InGaZnO₄ in the amorphous state, H atom (neighbours Ga at 1.59 Å (which has 4 O), Zn at 1.83 Å (4 O); nearest O at 2.43 and 2.43 Å) at interstitial H (charge -1; as H on metal; nearest metals Ga at 1.6 Å, Zn at 1.8 Å, Ga at 2.9 Å, In at 3.0 Å and Ga at 3.2 Å); HSE06 on r2SCAN geometries (remark: such values missed their lab check, which had only other elements; a learned potential made the glass; usually not the lowest form at this charge); quadrupole coupling C_Q of ²H: 0.083 MHz; field-gradient asymmetry η: 0.13
amorphous In-Ga-O with In:Ga = 1:1, H atom (neighbours Ga at 1.60 Å (which has 3 O), In at 1.97 Å (5 O); nearest O at 2.50 and 2.60 Å) at an O vacancy holding one H (charge +1; as H on metal; the missing O was bonded to 1 In and 2 Ga; nearest metals Ga at 1.8 Å, In at 2.0 Å, Ga at 2.7 Å, Ga at 3.0 Å and In at 3.2 Å); HSE06 on r2SCAN geometries (remark: such values missed their lab check, which had only other elements; a learned potential made the glass); quadrupole coupling C_Q of ²H: 0.079 MHz; field-gradient asymmetry η: 0.27
amorphous In-Ga-Zn oxide (In:Ga:Zn = 5:1:3), H atom (neighbours Ga at 1.70 Å (which has 3 O), In at 2.39 Å (5 O); nearest O at 2.66 and 2.84 Å) at an O vacancy holding one H (charge +1; as H on metal; the missing O was bonded to 2 In, 1 Ga and 1 Zn; nearest metals Ga at 2.0 Å, In at 2.3 Å, In at 2.5 Å, Zn at 2.5 Å and In at 3.4 Å); LAK on r2SCAN geometries (remark: such values missed their lab check, which had only other elements; a learned potential made the glass); quadrupole coupling C_Q of ²H: 0.046 MHz; field-gradient asymmetry η: 0.23